At the r2SCAN with spin–orbit coupling level, CuHg2GaTe4 (I-42m) (remark: The undoped crystal's own electrons and holes change the coefficient by 10 μV/K or more up to 10¹⁹ per cm³ at 300 K, up to 10¹⁹ at 600 K and up to 10²⁰ at 900 K, and the second set's often at heavier doping and lower temperature too. Those values, of which some even have their sign reversed, hang on the gap, and on giving electrons and holes the same relaxation time. r2SCAN usually makes a gap too narrow) shows a carrier concentration n = p in the undoped material at room temperature of 4.9e+17 cm⁻³, a carrier concentration n = p in the undoped material at 600 K of 2.4e+18 cm⁻³ and a carrier concentration n = p in the undoped material at 900 K of 6.3e+18 cm⁻³. According to r2SCAN with spin–orbit coupling, BeP2 (beryllium diphosphide) (P21/c) has a carrier concentration n = p in the undoped material at 600 K of 6.8e+14 cm⁻³ and a carrier concentration n = p in the undoped material at 900 K of 6.9e+16 cm⁻³. According to HSE06 with spin–orbit coupling, CuAl2AsSe2 (I-4m2) has a carrier concentration n = p in the undoped material at 900 K of 7.2e+14 cm⁻³. According to HSE06 with spin–orbit coupling, NbTe4 (P4/mcc) has a carrier concentration n = p in the undoped material at room temperature of 1.1e+21 cm⁻³, a carrier concentration n = p in the undoped material at 600 K of 1.1e+21 cm⁻³ and a carrier concentration n = p in the undoped material at 900 K of 1.2e+21 cm⁻³. According to HSE06 with spin–orbit coupling, SrSn3Te4 (P4/mmm) has a carrier concentration n = p in the undoped material at room temperature of 3.2e+15 cm⁻³, a carrier concentration n = p in the undoped material at 600 K of 3.2e+17 cm⁻³ and a carrier concentration n = p in the undoped material at 900 K of 2.8e+18 cm⁻³. At the r2SCAN with spin–orbit coupling level, Cs2Se3 (Cmc21) (remark: The undoped crystal's own electrons and holes change the coefficient by 10 μV/K or more up to 10¹⁹ per cm³ at 900 K, and the second set's often at heavier doping and lower temperature too. Those values, of which some even have their sign reversed, hang on the gap, and on giving electrons and holes the same relaxation time. r2SCAN usually makes a gap too narrow. HSE06 gives these bands a gap of 1.63 eV) shows a carrier concentration n = p in the undoped material at 600 K of 1.1e+16 cm⁻³ and a carrier concentration n = p in the undoped material at 900 K of 5.7e+17 cm⁻³. At the r2SCAN with spin–orbit coupling level, zinc-blende carborundum shows a carrier concentration n = p in the undoped material at 900 K of 3.6e+15 cm⁻³. At the r2SCAN with spin–orbit coupling level, Zr2Pd2AlSb (I-42d) (remark: The undoped crystal's own electrons and holes change the coefficient by 10 μV/K or more up to 10¹⁹ per cm³ at 600 K and up to 10²⁰ at 900 K, and the second set's often at heavier doping and lower temperature too. Those values, of which some even have their sign reversed, hang on the gap, and on giving electrons and holes the same relaxation time. HSE06 gives these bands a gap of 0.79 eV) shows a carrier concentration n = p in the undoped material at 600 K of 4.9e+17 cm⁻³ and a carrier concentration n = p in the undoped material at 900 K of 8.4e+18 cm⁻³.